Calculated properties

thallium tantalum selenide in I-43m; r²SCAN; optical dielectric constant calculated with r2SCAN 7.25
TlVO2(TeO3) in Pna21; r²SCAN; optical dielectric constant calculated with r2SCAN 5.04
RbAlH2P2O6 in P-3m1; r²SCAN; optical dielectric constant calculated with r2SCAN 2.35
PbSrF4 in P4/nmm; r²SCAN; optical dielectric constant calculated with r2SCAN 2.67
Be4TeSe3 in R3m; r²SCAN; optical dielectric constant calculated with r2SCAN 5.97
Be2CuO2F in R-3m; r²SCAN; optical dielectric constant calculated with r2SCAN 4.64
Al3LiB2O8 in P2_1/c; r²SCAN; optical dielectric constant calculated with r2SCAN 2.95
ordered Sr0.5Ca0.5O in R-3m; r²SCAN; optical dielectric constant calculated with r2SCAN 3.54